1. C2Cl4F2 (C2/m): r2SCAN+rVV10 net magnetization 0.00 μB/atom
2. lithium borocarbide (P-6m2): LDA calculated density 2.25 g/cm³, density of states at the Fermi level 0.048 per eV per atom